Calculated properties

Formula, Space group, System, Theory, Remark, Result
zinc-blende InBi(110) surface, -, film 7.3 angstroms in thickness, WC, -, density of states N(E) averaged over approximately E_F ± 0.2 eV 0.121 states/eV per atom
HfTa2C3(10-10) surface, "P-3m1, no. 164", film 8.3 angstroms in thickness, PBE, -, density of states N(E) averaged over approximately E_F ± 0.2 eV 0.345 states/eV per atom
YSn3, Pm-3m, -, r2SCAN+rVV10, "doubtful: the k-mesh, or the interpolation on it, may be too coarse", density of states N(E) averaged over approximately E_F ± 0.2 eV 0.442 states/eV per atom
HfTe2, "P-3m1, no. 164", -, PBEsol, -, density of states N(E) averaged over approximately E_F ± 0.2 eV 0.263 states/eV per atom; ⟨v_F⟩ 5.150 10⁵ m/s
ordered Zr0.5Ti0.5Si2(001) surface, "C2/m, no. 12", film 7.2 angstroms in thickness, r²SCAN, -, density of states N(E) averaged over approximately E_F ± 0.2 eV 0.384 states/eV per atom
Ni4GeSi, Pmn21, "(100) surface, 7.5 Å film", LDA, -, density of states N(E) averaged over approximately E_F ± 0.2 eV 0.658 states/eV per atom
TaNb, P21/m, -, vdW-DF-C09, -, density of states N(E) averaged over approximately E_F ± 0.2 eV 1.327 states/eV per atom
PtAu, "P4/mmm, no. 123", -, PBEsol, -, density of states N(E) averaged over approximately E_F ± 0.2 eV 1.041 states/eV per atom
C54-TiSi2(001) surface, -, film 8.5 angstroms in thickness, PBEsol, -, density of states N(E) averaged over approximately E_F ± 0.2 eV 0.776 states/eV per atom
MnCo(11-20) surface, "P-6m2, no. 187", film 8.5 angstroms in thickness, r²SCAN, doubtful, density of states N(E) averaged over approximately E_F ± 0.2 eV 1.807 states/eV per atom
MoSi2-type Zr2Pd(100) surface, "I4/mmm, no. 139", film 8.3 angstroms in thickness, r²SCAN, -, density of states N(E) averaged over approximately E_F ± 0.2 eV 0.898 states/eV per atom
Nb3MoCN2(100) surface, "I4mm, no. 107", film 10.9 angstroms in thickness, r²SCAN, -, density of states N(E) averaged over approximately E_F ± 0.2 eV 0.480 states/eV per atom